| formula | symmetry | method | remark | energy of mixing from Na2CdBr4 and Na2CdCl4 in the Cmmm structure [meV/atom] |
|---|---|---|---|---|
| orthorhombic Na2CdBr2Cl2 | Cmmm | WC | doubtful: it includes the strain energy of another functional's geometry | -7.323 |